Relaxed structures from a DFT study of interstitial H near the interface of orthorhombic Hf0.5Zr0.5O2(100) on amorphous SiO2

They can include metastable forms and reference structures, such as a clean host or a free molecule. Learned potentials proposed many of the starting structures, and made any amorphous part.

A periodic cell (HHf50O348Si74Zr50, charge -1), relaxed in HSE06:
523
Lattice="11.3553 11.343 0 -11.2586 11.343 0 0 0 25.8547" pbc="T T T"
O -1.621 7.989 0.014
O -0.126 10.277 0.045
O -1.557 19.34 0.008
O -4.519 12.452 0.103
O -0.04 21.604 0.058
O 2.87 6.023 0.17
O -6.338 7.65 0.245
O 4.93 7.688 0.248
O 6.807 12.405 0.199
O 2.949 17.342 0.151
O 0.333 6.781 0.336
O -4.035 8.863 0.295
O 7.258 8.861 0.259
O -1.971 13.247 0.255
O 9.373 13.232 0.288
O 0.409 18.133 0.313
O -8.838 10.926 0.38
O 2.429 10.94 0.389
O -6.362 15.503 0.416
O 4.96 15.478 0.412
Hf 1.094 4.973 0.949
Zr -2.142 15.463 0.927
Hf 1.146 16.319 0.939
Zr -2.187 4.125 0.956
Hf -7.732 9.294 1.048
Zr -8.828 13.186 0.96
Zr 2.457 13.176 0.964
Hf 3.54 9.322 1.095
Zr -0.012 8.611 1.188
Zr -4.478 10.757 1.221
Zr 0.045 19.94 1.204
Zr 4.644 5.865 1.295
Zr 6.84 10.69 1.314
Hf -5.317 14.143 1.328
Zr 4.705 17.183 1.301
Hf -3.071 7.401 1.413
Hf -0.826 11.97 1.412
Hf 10.525 11.951 1.443
Hf 5.965 14.124 1.373
Hf -3.025 18.749 1.392
O -2.535 10.754 1.741
O -0.393 3.711 1.847
O 8.803 10.756 1.761
O -6.996 12.969 1.782
O 4.29 12.964 1.798
O -0.341 15.057 1.833
O -4.71 6.199 1.874
O 1.842 8.469 1.918
O -4.67 17.573 1.869
O 1.919 19.811 1.887
O 2.024 3.416 2.448
O -5.949 10.106 2.393
O 5.32 10.1 2.438
O -3.562 14.693 2.427
O 7.74 14.672 2.438
O 2.068 14.757 2.448
O 0.939 1.098 2.469
O 0.963 12.444 2.451
O -2.413 5.612 2.595
O -1.38 7.932 2.559
O -2.371 16.971 2.585
O -1.352 19.286 2.558
O 3.219 5.598 2.667
O -7.144 7.937 2.665
O 4.144 7.937 2.679
O -0.293 10.245 2.683
O -4.763 12.392 2.715
O 3.261 16.941 2.661
O -0.218 21.579 2.697
O 6.522 12.374 2.765
O 0.716 6.139 2.949
O 0.757 17.509 2.933
O -3.793 8.638 3.008
O 7.489 8.716 2.955
O -8.274 10.758 3.038
O 3.009 10.756 3.02
O -5.952 15.395 3.006
O 5.344 15.395 3.008
O -1.508 1.635 3.111
O -1.472 12.988 3.095
Zr 0.265 2.857 3.62
Zr 2.415 7.327 3.626
Zr -6.645 11.867 3.6
Zr 4.639 11.859 3.626
Zr 0.304 14.199 3.607
Zr -4.198 16.469 3.642
Zr 2.477 18.681 3.614
Zr -4.245 5.126 3.656
Zr -2.046 9.696 3.718
Zr 9.275 9.705 3.725
Hf 3.444 4.083 4.013
Hf -0.995 6.305 4.018
Hf -5.644 8.603 3.959
Hf 5.653 8.599 3.971
Hf -10.036 10.89 3.985
Hf 1.243 10.89 3.973
Hf -3.307 13.171 4.012
Hf 8.006 13.164 4.028
Hf 3.478 15.432 4.021
Hf -0.951 17.651 4.012
O -0.954 4.25 4.53
O -5.471 6.542 4.479
O 5.842 6.546 4.479
O 1.261 8.81 4.513
O -3.201 11.115 4.523
O 8.115 11.113 4.538
O -7.738 13.337 4.465
O 3.564 13.346 4.472
O -0.907 15.598 4.52
O 1.317 20.147 4.509
O 0.521 1.29 5.03
O -6.231 10.355 5.021
O 5.07 10.352 5.038
O 0.562 12.634 5.021
O 2.766 5.819 5.124
O -1.724 8.101 5.056
O -3.949 14.916 5.057
O 7.355 14.91 5.062
O 2.808 17.169 5.12
O -1.678 19.445 5.054
O 1.694 3.555 5.233
O -2.825 5.831 5.225
O 1.735 14.901 5.237
O -2.775 17.177 5.226
O -7.346 8.088 5.268
O 3.959 8.086 5.275
O -0.587 10.387 5.268
O -5.058 12.649 5.327
O -0.531 21.726 5.278
O 6.253 12.643 5.354
O 0.201 6.544 5.713
O -4.333 8.837 5.677
O 6.98 8.834 5.669
O -8.824 11.098 5.721
O 2.484 11.104 5.704
O -2.077 13.382 5.749
O -6.559 15.616 5.713
O 4.742 15.617 5.715
O 0.242 17.886 5.716
O 9.232 13.379 5.759
Zr -2.193 4.089 6.301
Zr 4.582 6.351 6.284
Zr 0.079 8.639 6.266
Zr -4.449 10.899 6.279
Zr 6.862 10.894 6.293
Zr -8.943 13.149 6.281
Zr 2.358 13.148 6.282
Zr -2.147 15.435 6.295
Zr 4.627 17.696 6.282
Zr 0.132 19.978 6.271
Hf -3.183 7.435 6.588
Hf -7.65 9.687 6.61
Hf 3.651 9.69 6.612
Hf -0.893 11.984 6.604
Hf 10.421 11.982 6.612
Hf -3.13 18.778 6.593
Hf 1.371 5.141 6.655
Hf -5.394 14.232 6.66
Hf 5.907 14.232 6.667
Hf 1.414 16.488 6.658
O -4.879 6.252 7.115
O 1.925 8.582 7.135
O -4.827 17.599 7.116
O 1.974 19.924 7.141
O -0.357 3.998 7.175
O -2.63 10.854 7.176
O 8.681 10.857 7.188
O -7.118 13.106 7.19
O 4.179 13.109 7.195
O -0.315 15.345 7.176
O 0.83 1.146 7.591
O -1.413 7.967 7.637
O -5.898 10.251 7.646
O 0.872 12.489 7.588
O -1.361 19.312 7.643
O 3.15 5.675 7.69
O 5.406 10.25 7.652
O -3.629 14.794 7.718
O 7.675 14.789 7.719
O 3.193 17.019 7.69
O -2.533 5.7 7.841
O -0.273 10.229 7.819
O -0.221 21.573 7.834
O 1.993 3.407 7.937
O -7.035 7.996 7.872
O 4.273 7.997 7.871
O 2.031 14.753 7.949
O -2.483 17.048 7.852
O -4.733 12.52 7.977
O 6.567 12.518 7.993
O 0.762 6.286 8.335
O -3.784 8.585 8.323
O 7.526 8.593 8.321
O 0.807 17.63 8.342
O -1.528 1.774 8.423
O -8.232 10.839 8.372
O 3.069 10.844 8.366
O -1.485 13.12 8.418
O -6.007 15.323 8.415
O 5.292 15.32 8.422
Zr 0.186 2.891 8.948
Zr -4.366 5.23 8.912
Zr 2.504 7.445 8.877
Zr -2.082 9.748 8.876
Zr 9.23 9.749 8.888
Zr -4.315 16.577 8.914
Zr 2.552 18.785 8.884
Zr -6.51 11.996 8.956
Zr 4.788 11.997 8.963
Zr 0.222 14.24 8.95
Hf -10.078 10.829 9.15
Hf 1.22 10.835 9.14
Hf -1.093 6.428 9.174
Hf -1.044 17.773 9.189
Hf 3.43 4.052 9.348
Hf -5.599 8.716 9.286
Hf 5.709 8.721 9.286
Hf -3.324 13.286 9.351
Hf 7.987 13.279 9.353
Hf 3.473 15.389 9.356
O 1.216 8.783 9.646
O -5.601 6.624 9.686
O 5.713 6.63 9.684
O 1.266 20.122 9.663
O -0.984 4.366 9.826
O -0.934 15.712 9.844
O -2.997 11.295 9.973
O 8.313 11.29 9.982
O -7.709 13.326 9.996
O 3.588 13.323 10.008
O 0.66 1.227 10.096
O 0.689 12.573 10.097
O 2.737 5.843 10.25
O -1.703 8.167 10.222
O -6.128 10.483 10.236
O 5.177 10.485 10.237
O -1.65 19.512 10.236
O -0.591 10.392 10.35
O 2.78 17.179 10.257
O -2.888 5.982 10.395
O -3.95 15.067 10.413
O 7.36 15.058 10.405
O -2.836 17.328 10.415
O -0.534 21.736 10.375
O 3.896 8.22 10.545
O 1.615 3.557 10.626
O -7.411 8.214 10.552
O -5.056 12.813 10.627
O 6.252 12.81 10.642
O 1.659 14.892 10.649
O -4.281 8.974 10.94
O 7.031 8.975 10.941
O 0.013 6.567 11.001
O -6.588 15.671 11.04
O 4.718 15.666 11.048
O 0.061 17.907 11.023
O -2.137 2.224 11.143
O -9.026 10.857 11.127
O 2.257 10.856 11.112
O -2.1 13.572 11.143
Zr 4.458 6.425 11.441
Zr 0.125 8.68 11.431
Zr 4.501 17.76 11.447
Zr -2.259 4.286 11.488
Zr -9.072 12.905 11.512
Zr 2.208 12.904 11.52
Zr -2.219 15.637 11.513
Zr 0.176 20.021 11.454
Zr -4.574 10.982 11.681
Zr 6.736 10.975 11.685
Hf -1.288 11.763 11.656
Hf 10.028 11.763 11.678
Hf 1.232 5.28 11.848
Hf -3.075 7.569 11.825
Hf -3.025 18.915 11.842
Hf 1.267 16.607 11.87
O -4.925 6.394 12.148
Hf -5.349 14.41 12.106
Hf 5.943 14.394 12.11
O 6.384 6.405 12.151
O 1.811 8.253 12.28
Hf -7.958 9.512 12.327
Hf 3.333 9.519 12.317
O 1.864 19.599 12.296
O -0.437 4 12.518
O 0.28 1.496 12.593
O -2.861 11.139 12.592
O 8.445 11.15 12.604
O 0.3 12.831 12.599
O -0.413 15.336 12.551
O 3.001 5.841 12.821
O 3.047 17.164 12.834
O -1.413 8.185 12.864
O -0.351 10.333 12.921
O -1.365 19.534 12.888
O -2.533 5.811 12.981
O 3.488 12.318 12.967
O -7.797 12.356 12.979
O -2.488 17.165 13.02
O -0.313 21.684 12.963
O -6.146 10.416 13.083
O 5.158 10.395 13.069
O -5.186 12.631 13.13
O 6.102 12.617 13.144
O -6.688 7.753 13.181
O 4.612 7.761 13.174
O -3.811 15.177 13.234
O 7.489 15.162 13.217
O 1.903 3.291 13.272
O 1.898 14.61 13.314
Si 0.292 2.879 13.408
Si 0.285 14.195 13.448
O -4.015 8.298 13.519
O 7.283 8.312 13.525
Si -5.196 7.252 13.564
Si 6.102 7.264 13.565
O -6.717 14.797 13.561
O 4.544 14.751 13.556
O 0.803 5.864 13.768
Si 4.814 11.84 13.778
Si -6.473 11.871 13.79
O 0.85 17.197 13.788
Si -0.973 9.282 14.002
Si -0.926 20.619 14.038
Si -3.498 5.159 14.134
O -8.595 9.859 14.193
O 2.697 9.871 14.186
Si -3.461 16.517 14.171
Si 2.276 6.15 14.315
Si 2.327 17.467 14.331
Si 3.179 3.54 14.377
Si 3.193 14.841 14.395
O -4.816 6.034 14.605
O -4.79 17.393 14.61
O 0.302 8.731 14.804
O 0.361 20.069 14.826
O -0.244 2.664 14.864
O -0.33 13.947 14.877
O -2.112 9.587 15.1
O 2.907 4.92 15.16
O 2.523 7.461 15.197
Si 1.861 8.946 15.195
O 9.202 9.555 15.158
O 2.945 16.228 15.177
O 2.583 18.784 15.203
Si 1.927 20.273 15.199
O -6.5 12.025 15.414
O 4.761 11.956 15.405
O -2.619 4.953 15.467
O -8.346 13.746 15.489
O 2.898 13.682 15.485
O -2.633 16.331 15.541
O -10.868 11.622 15.986
O 0.372 11.61 15.986
Si -0.209 1.755 16.198
Si -0.246 13.073 16.244
O -1.809 7.32 16.42
Si 4.12 13.116 16.369
Si -7.126 13.194 16.39
O 5.127 14.389 16.521
O -1.745 18.658 16.511
Si -2.123 8.912 16.588
O 9.597 12.895 16.595
O -6.098 14.446 16.595
Si -1.906 5.738 16.706
O 1.75 9.552 16.713
Si -2.033 20.249 16.662
O 1.837 20.883 16.717
O -1.747 12.835 16.78
Si -1.894 17.074 16.797
O -0.505 4.995 17.039
O -0.499 16.305 17.077
Si 0.491 10.474 17.163
Si 0.602 21.83 17.166
O 0.57 2.638 17.302
O -3.572 9.097 17.325
O 0.599 13.973 17.288
O -0.894 9.636 17.373
O 7.555 14.29 17.354
O -0.793 21.007 17.4
O 7.812 9.108 17.474
O -3.704 14.307 17.544
Si 6.091 14.799 17.748
O 3.672 12.703 17.876
O -7.64 12.781 17.87
Si 8.801 13.443 17.881
Si -5.177 14.833 17.877
Si -0.207 3.805 18.114
O -2.691 5.504 18.08
Si -2.505 13.402 18.101
Si -0.15 15.127 18.149
O 6.126 16.373 18.112
O -2.63 16.876 18.204
O -5.136 16.407 18.276
O 0.738 11.334 18.514
O -10.489 11.353 18.511
O -1.541 3.066 18.701
O 8.269 12.185 18.719
Si -4.18 8.855 18.84
O -1.429 14.385 18.828
Si -4.008 5.725 18.949
Si 7.108 8.867 18.944
O -3.082 12.195 18.981
O 5.593 13.985 19.046
O -4.134 7.288 19.14
O -5.726 13.987 19.128
Si -3.914 17.085 19.141
O 5.497 9.068 19.199
O -5.74 9.168 19.24
O 0.665 4.335 19.335
Si 4.25 13.144 19.346
O 0.793 15.698 19.303
O 7.297 7.332 19.356
Si -7.08 13.152 19.371
O 1.309 6.883 19.686
O 1.455 18.247 19.69
O -3.199 9.677 19.796
O 0.573 9.343 20.02
O 7.85 9.894 19.955
Si 0.326 10.923 20.028
Si 8.578 11.327 20.046
O 0.737 20.701 20.021
Si 0.438 22.266 20.011
O -6.779 11.768 20.101
O 4.662 11.827 20.15
Si -2.77 11.179 20.23
O 10.14 11.142 20.252
O -3.849 5.035 20.393
Si 1.175 5.426 20.381
O 3.09 8.746 20.399
O -1.175 11.238 20.397
O -7.965 14.021 20.432
O 3.329 13.99 20.39
Si 1.276 16.787 20.361
O -8.113 8.74 20.465
Si 1.564 8.224 20.556
Si 4.693 8.812 20.606
O -3.773 16.382 20.577
Si 1.715 19.579 20.579
Si -6.507 8.877 20.662
O 2.627 5.088 20.946
O 2.724 16.425 20.944
O -10.144 11.743 21.147
O 1.213 11.709 21.111
H -3.025 13.667 21.108
O 5.157 15.628 21.227
O 8.077 12.188 21.291
O -6.172 15.788 21.262
O -6.01 7.504 21.378
O 5.166 7.47 21.363
Si 3.634 15.215 21.441
Si 3.601 3.923 21.461
O -3.491 11.504 21.594
O 0.277 16.896 21.637
O 0.183 5.533 21.664
O 5.08 9.941 21.707
Si 4.741 11.503 21.737
Si -6.507 11.583 21.704
Si 6.658 15.931 21.688
O -6.147 10.008 21.759
Si -4.686 15.98 21.879
O 1.071 7.946 22.081
O 1.171 19.3 22.087
Si -3.848 13.086 22.209
O 7.34 14.588 22.249
O -5.494 12.678 22.259
Si 7.325 12.994 22.429
O -7.905 11.763 22.482
O 3.367 11.764 22.488
O 5.823 12.42 22.504
Si -9.479 11.974 22.59
Si 1.783 11.966 22.581
O -4.196 14.722 22.683
O -4.783 5.743 22.82
Si 0.449 6.636 22.827
Si 0.544 17.984 22.816
Si -5.781 7.021 22.901
Si 5.435 7.1 22.915
O -4.77 17.238 22.912
O 3.423 14.984 23.036
O 3.359 3.703 23.058
O 1.427 2.103 23.175
O 1.452 13.444 23.158
O -0.908 6.773 23.69
O 4.056 6.764 23.672
O -10.047 10.908 23.691
O 1.232 10.905 23.686
O -3.11 12.785 23.706
O 4.186 18.033 23.651
O -0.81 18.129 23.681
O -5.057 8.175 23.794
O 6.114 8.326 23.758
O 8.134 12.728 23.809
O 1.704 17.566 23.846
O 1.597 6.248 23.879
Si 2.522 2.853 24.145
Si 2.552 14.175 24.141
Si 2.803 6.981 24.69
Si 2.918 18.284 24.658
O -7.931 13.103 25.004
O 3.355 13.08 24.997
O 2.622 8.498 25.216
Si -3.327 13.29 25.177
O 2.75 19.808 25.168
Si -1.113 6.447 25.281
Si -5.394 8.671 25.271
Si 5.861 8.722 25.278
Si -10.146 11.097 25.273
Si 1.129 11.105 25.268
Si 7.988 13.242 25.306
Si -1.046 17.799 25.267
O 1.866 3.58 25.503
O -0.623 4.8 25.536
O 1.914 14.919 25.491
O -0.561 16.154 25.526
O -6.081 10.096 25.623
O 5.202 10.141 25.698
O 7.5 14.743 25.66
O -3.806 14.777 25.659
O 0.606 1.216 25.8
O -2.657 5.898 25.839
O 0.632 12.573 25.784
O -2.592 17.255 25.824
